Task: estimate the r2SCAN+rVV10 result for Nb2TaS6 (space group C2/m, No. 12).
Answer: C46 28.8 GPa

Q: What does r²SCAN give for GaZnBa (space group C2/m, No. 12)?
A: The D(E_F) is 0.53 per eV per atom.

Task: estimate the r2SCAN+rVV10 result for NbAuK2Se4 (space group Fddd, No. 70).
Answer: occupied Se 4p band center relative to the valence band maximum -2.26 eV

Task: estimate the r2SCAN+rVV10 result for C7H8FNO2S (space group P2_1/c, No. 14).
Answer: average Bader volume of C 10.5 Å^3, average Bader volume of H 5.9 Å^3, average Bader volume of O 18.8 Å^3, average Bader volume of N 14.2 Å^3, average Bader volume of S 5.7 Å^3 and average Bader volume of F 15.6 Å^3